First-principles data

Formula & Case & Method & Remark & Ga 1s BE shift (initial state only) vs. mean Ga BE of the defect-free film [eV] & Initial-state contribution to the Ga 1s binding energy shift, referenced to the same atom with no defect present [eV] \\
\hline
amorphous InGaZnO4 & Ga atom (bonded to 4 O; 2.38 Å from the defect) at interstitial H (charge -1; as a hydroxyl; nearest metals Zn at 2.2 Å, Ga at 2.4 Å, Ga at 2.6 Å, In at 2.7 Å and Ga at 3.1 Å) & DFT (r2SCAN) & not checked against measurements; a learned potential made the glass; the structure isn't a minimum in HSE06; metals trap two of the electrons, and in HSE06 such forms are almost never as stable as charge +1; includes a lasting rearrangement of the glass; without the cell's charged background, about 0.2 eV higher per unit of positive charge; with the core hole its sign may differ & -0.06 & 0.12 \\
amorphous indium gallium zinc oxide with an atomic ratio of In:Ga:Zn = 2:1:1 & Ga atom (bonded to 5 O; 2.68 Å from the defect) at an O vacancy (charge +2; the missing O was bonded to 3 In; nearest metals In at 2.2 Å, In at 2.5 Å, Ga at 2.7 Å, Zn at 2.7 Å and Zn at 2.8 Å) & DFT (r2SCAN) & not checked against measurements; a learned potential made the glass; includes a lasting rearrangement of the glass; without the cell's charged background, about 0.2 eV higher per unit of positive charge; with the core hole its sign may differ & 0.00 & 0.16 \\
amorphous indium gallium zinc oxide with an atomic ratio of In:Ga:Zn = 1:3:2 & Ga atom (bonded to 4 O; 2.77 Å from the defect) at interstitial H (charge +1; as a hydroxyl; nearest metals Ga at 2.5 Å, Zn at 2.6 Å, Zn at 2.6 Å, Zn at 2.7 Å and Zn at 2.7 Å) & DFT (r2SCAN) & not checked against measurements; a learned potential made the glass; without the cell's charged background, about 0.2 eV higher per unit of positive charge; with the core hole its sign may differ & -0.15 & 0.20 \\
amorphous Ga-Zn mixed oxide with a molar Ga-to-Zn ratio of 1:2 & Ga atom (bonded to 4 O; 3.62 Å from the defect) at an O vacancy (charge +2; the missing O was bonded to 2 Ga and 2 Zn; nearest metals Ga at 2.1 Å, Zn at 2.4 Å, Zn at 2.8 Å, Ga at 3.0 Å and Zn at 3.4 Å) & DFT (r2SCAN) & not checked against measurements; a learned potential made the glass; includes a lasting rearrangement of the glass; without the cell's charged background, about 0.2 eV higher per unit of positive charge; with the core hole its sign may differ & 0.21 & 0.15 \\
amorphous In-Ga mixed oxide with a molar In-to-Ga ratio of 3:1 & Ga atom (bonded to 4 O; 3.99 Å from the defect) at interstitial H (charge -1; as H on metal; nearest metals In at 1.8 Å, In at 2.1 Å, In at 3.1 Å, In at 3.5 Å and In at 3.7 Å) & DFT (r2SCAN) & not checked against measurements; a learned potential made the glass; usually not the lowest form at this charge; without the cell's charged background, about 0.2 eV higher per unit of positive charge; with the core hole its sign may differ & -0.16 & -0.05 \\
amorphous In-Ga-Zn oxide (In:Ga:Zn = 3:2:1) & Ga atom (bonded to 4 O; 2.44 Å from the defect) at an O vacancy holding one H (charge -1; as H on metal; the missing O was bonded to 3 In and 1 Ga; nearest metals Ga at 1.6 Å, In at 1.7 Å, In at 2.3 Å, In at 2.5 Å and Ga at 3.7 Å) & DFT (r2SCAN) & not checked against measurements; a learned potential made the glass; it may ionize in a larger cell; metals trap two of the electrons, and in HSE06 such forms are almost never as stable as charge +1; without the cell's charged background, about 0.2 eV higher per unit of positive charge; with the core hole its sign may differ & -0.04 & -0.17 \\
amorphous Ga-Zn mixed oxide with a molar Ga-to-Zn ratio of 5:1 & Ga atom (bonded to 5 O; 3.78 Å from the defect) at an O vacancy (charge 0; the missing O was bonded to 3 Ga; nearest metals Ga at 1.6 Å, Ga at 1.6 Å, Ga at 2.3 Å, Ga at 3.3 Å and Ga at 3.7 Å) & DFT (r2SCAN) & not checked against measurements; a learned potential made the glass; with the core hole its sign may differ & 0.25 & -0.09 \\
amorphous In-Ga mixed oxide with a molar In-to-Ga ratio of 1:2 & Ga atom (bonded to 5 O; 3.41 Å from the defect) at an O vacancy holding two H (charge 0; as two H on metals; the missing O was bonded to 1 In and 2 Ga; nearest metals Ga at 1.9 Å, In at 2.4 Å, In at 3.1 Å, Ga at 3.3 Å and Ga at 3.4 Å) & DFT (r2SCAN) & not checked against measurements; a learned potential made the glass; includes a lasting rearrangement of the glass; with the core hole its sign may differ & -0.86 & -0.46 \\
amorphous In-Ga-Zn oxide (In:Ga:Zn = 1:2:1) & Ga atom (bonded to 4 O; 3.67 Å from the defect) at interstitial H (charge +1; as a hydroxyl; nearest metals Zn at 2.5 Å, Zn at 2.5 Å, Zn at 2.5 Å, Ga at 3.2 Å and Ga at 3.2 Å) & DFT (r2SCAN) & not checked against measurements; a learned potential made the glass; without the cell's charged background, about 0.2 eV higher per unit of positive charge; with the core hole its sign may differ & -0.09 & -0.03 \\
amorphous In-Ga mixed oxide with a molar In-to-Ga ratio of 1:1 & Ga atom (neighbours O at 1.82, 1.89, 1.98 and 2.05 Å; H at 1.66 Å; nearest metal Ga at 2.98 Å; 1.66 Å from the defect) at an O vacancy holding one H (charge +1; as H on metal; the missing O was bonded to 3 In and 1 Ga; nearest metals Ga at 1.9 Å, In at 2.2 Å, In at 2.5 Å, In at 2.8 Å and In at 3.2 Å) & DFT (r2SCAN) & not checked against measurements; a learned potential made the glass; without the cell's charged background, about 0.2 eV higher per unit of positive charge; with the core hole its sign may differ & 0.20 & 0.40 \\
amorphous Ga2O3 & Ga atom (bonded to 4 O; 3.78 Å from the defect) at an O vacancy (charge 0; the missing O was bonded to 3 Ga; nearest metals Ga at 1.6 Å, Ga at 1.6 Å, Ga at 3.0 Å, Ga at 3.1 Å and Ga at 3.8 Å) & DFT (r2SCAN) & not checked against measurements; a learned potential made the glass; with the core hole its sign may differ & -0.08 & -0.27 \\
amorphous indium gallium zinc oxide with an atomic ratio of In:Ga:Zn = 1:4:1 & Ga atom (bonded to 4 O; 3.74 Å from the defect) at interstitial H (charge -1; as a hydroxyl; nearest metals Ga at 2.6 Å, In at 2.7 Å, In at 2.8 Å, In at 2.9 Å and Zn at 2.9 Å) & DFT (r2SCAN) & not checked against measurements; a learned potential made the glass; metals trap two of the electrons, and in HSE06 such forms are almost never as stable as charge +1; includes a lasting rearrangement of the glass; without the cell's charged background, about 0.2 eV higher per unit of positive charge; with the core hole its sign may differ & -0.41 & -0.12 \\
amorphous In-Ga mixed oxide with a molar In-to-Ga ratio of 1:5 & Ga atom (bonded to 5 O; 3.99 Å from the defect) at an O vacancy (charge 0; the missing O was bonded to 3 Ga; nearest metals Ga at 1.4 Å, Ga at 1.5 Å, Ga at 2.3 Å, Ga at 2.7 Å and Ga at 3.4 Å) & DFT (r2SCAN) & not checked against measurements; a learned potential made the glass; includes a lasting rearrangement of the glass; with the core hole its sign may differ & -0.42 & 0.00 \\
amorphous indium gallium zinc oxide with an atomic ratio of In:Ga:Zn = 1:1:2 & Ga atom (bonded to 4 O; 2.43 Å from the defect) at an O vacancy holding two H (charge +2; as one H on metal and a hydroxyl; the missing O was bonded to 1 In, 1 Ga and 2 Zn; nearest metals In at 2.0 Å, Zn at 2.2 Å, Zn at 2.4 Å, Ga at 2.6 Å and Zn at 3.5 Å) & DFT (r2SCAN) & not checked against measurements; a learned potential made the glass; includes a lasting rearrangement of the glass; without the cell's charged background, about 0.2 eV higher per unit of positive charge; with the core hole its sign may differ & 0.17 & 0.47 \\
amorphous indium gallium zinc oxide with an atomic ratio of In:Ga:Zn = 2:2:1 & Ga atom (bonded to 4 O; 2.91 Å from the defect) at interstitial H (charge -1; as a hydroxyl; nearest metals Ga at 2.4 Å, Zn at 2.6 Å, Zn at 2.6 Å, In at 2.8 Å and Ga at 2.9 Å) & DFT (r2SCAN) & not checked against measurements; a learned potential made the glass; it may ionize in a larger cell; metals trap two of the electrons, and in HSE06 such forms are almost never as stable as charge +1; without the cell's charged background, about 0.2 eV higher per unit of positive charge; with the core hole its sign may differ & 0.00 & -0.04 \\
amorphous indium gallium zinc oxide with an atomic ratio of In:Ga:Zn = 2:3:1 & Ga atom (bonded to 5 O; 3.81 Å from the defect) at interstitial H (charge -1; as a hydroxyl; nearest metals Ga at 2.3 Å, Ga at 2.4 Å, Ga at 2.5 Å, In at 2.5 Å and In at 2.8 Å) & DFT (r2SCAN) & not checked against measurements; a learned potential made the glass; it may ionize in a larger cell; metals trap two of the electrons, and in HSE06 such forms are almost never as stable as charge +1; without the cell's charged background, about 0.2 eV higher per unit of positive charge; with the core hole its sign may differ & -0.18 & 0.14 \\
amorphous In-Ga mixed oxide with a molar In-to-Ga ratio of 2:1 & Ga atom (bonded to 4 O; 3.94 Å from the defect) at an O vacancy holding two H (charge +2; as one H on metal and a hydroxyl; the missing O was bonded to 3 In and 1 Ga; nearest metals In at 2.1 Å, Ga at 2.1 Å, In at 2.4 Å, In at 2.6 Å and In at 3.3 Å) & DFT (r2SCAN) & not checked against measurements; a learned potential made the glass; without the cell's charged background, about 0.2 eV higher per unit of positive charge; with the core hole its sign may differ & 0.35 & 0.04 \\
amorphous In-Ga-Zn oxide (In:Ga:Zn = 5:1:6) & Ga atom (neighbours O at 1.81, 1.82 and 1.84 Å; H at 1.65 Å; nearest metal In at 3.10 Å; 1.65 Å from the defect) at an O vacancy holding one H (charge +1; as H on metal; the missing O was bonded to 1 In, 1 Ga and 1 Zn; nearest metals Ga at 1.8 Å, In at 2.0 Å, Zn at 2.8 Å, In at 3.4 Å and Zn at 3.7 Å) & DFT (r2SCAN) & not checked against measurements; a learned potential made the glass; without the cell's charged background, about 0.2 eV higher per unit of positive charge; with the core hole its sign may differ & 0.65 & 0.83 \\
amorphous indium gallium zinc oxide with an atomic ratio of In:Ga:Zn = 10:1:1 & Ga atom (bonded to 4 O; 3.21 Å from the defect) at an O vacancy holding two H (charge +2; as one H on metal and a hydroxyl; the missing O was bonded to 3 In; nearest metals In at 1.8 Å, In at 2.3 Å, In at 2.3 Å, In at 3.2 Å and In at 3.6 Å) & DFT (r2SCAN) & not checked against measurements; a learned potential made the glass; without the cell's charged background, about 0.2 eV higher per unit of positive charge; with the core hole its sign may differ & 0.17 & 0.07 \\
amorphous In-Ga-Zn oxide (In:Ga:Zn = 1:1:4) & Ga atom (bonded to 4 O; 3.97 Å from the defect) (the higher in shift of 2 such) at an O vacancy holding one H (charge -1; as H on metal; the missing O was bonded to 4 Zn; nearest metals Zn at 1.5 Å, Zn at 1.7 Å, In at 2.1 Å, Zn at 2.7 Å and Zn at 3.3 Å) & DFT (r2SCAN) & not checked against measurements; a learned potential made the glass; it may ionize in a larger cell; metals trap two of the electrons, and in HSE06 such forms are almost never as stable as charge +1; without the cell's charged background, about 0.2 eV higher per unit of positive charge; with the core hole its sign may differ & -0.02 & -0.20 \\
amorphous Ga-Zn mixed oxide with a molar Ga-to-Zn ratio of 1:1 & Ga atom (bonded to 4 O; 2.09 Å from the defect) at an O vacancy holding one H (charge +1; as H on metal; the missing O was bonded to 2 Ga and 1 Zn; nearest metals Zn at 1.9 Å, Ga at 2.1 Å, Ga at 2.2 Å, Ga at 3.2 Å and Zn at 3.2 Å) & DFT (r2SCAN) & not checked against measurements; a learned potential made the glass; without the cell's charged background, about 0.2 eV higher per unit of positive charge; with the core hole its sign may differ & -0.36 & -0.16 \\